Simulation summary

| crystal | space group | functional | result |
|---|---|---|---|
| orthorhombic AuGeSi | Pmm2 | r2SCAN meta-GGA | distance between nearest silicon atoms 2.36 Å; nearest-neighbour Au–Si distance 2.38 Å; nearest-neighbour Ge–Si distance 2.41 Å; distance between nearest germanium atoms 2.43 Å; nearest-neighbour Au–Ge distance 2.47 Å |
| C17H12Cl2N2O2S2 | P-1 | r2SCAN+rVV10 | nearest-neighbour C–H distance 1.08 Å; nearest-neighbour C–O distance 1.21 Å; nearest-neighbour C–N distance 1.28 Å; distance between nearest carbon atoms 1.38 Å; nearest-neighbour C–Cl distance 1.73 Å; nearest-neighbour C–S distance 1.74 Å |
| Pd7InSb2 | I4/mmm | r2SCAN meta-GGA | nearest-neighbour Pd–Sb distance 2.65 Å; nearest-neighbour Pd–In distance 2.83 Å; distance between nearest palladium atoms 2.83 Å |
| CuZnMnSnSe4 | I-4 | r2SCAN+rVV10 | nearest-neighbour Cu–Se distance 2.40 Å; nearest-neighbour Zn–Se distance 2.46 Å; nearest-neighbour Mn–Se distance 2.52 Å; nearest-neighbour Sn–Se distance 2.71 Å |
| orthorhombic CrAlRbF<sub>6</sub> | Imma | r2SCAN+U | nearest-neighbour Al–F distance 1.79 Å; nearest-neighbour Cr–F distance 1.97 Å; nearest-neighbour Rb–F distance 2.96 Å |
| monoclinic Mo<sub>2</sub>Sc<sub>2</sub>Ge<sub>2</sub>C | C2/m | r2SCAN meta-GGA | nearest-neighbour Mo–C distance 1.98 Å; nearest-neighbour Sc–C distance 2.43 Å; nearest-neighbour Mo–Ge distance 2.52 Å |
| triclinic MnCoTl<sub>2</sub>Cl<sub>6</sub> | P-1 | r2SCAN+U | nearest-neighbour Co–Cl distance 2.45 Å; nearest-neighbour Mn–Cl distance 2.52 Å; nearest-neighbour Tl–Cl distance 3.28 Å |
| monoclinic VLi<sub>4</sub>Br<sub>6</sub>F | Cm | r2SCAN+U+rVV10 | nearest-neighbour Li–F distance 1.84 Å; nearest-neighbour Li–Br distance 2.50 Å; nearest-neighbour V–Br distance 2.52 Å |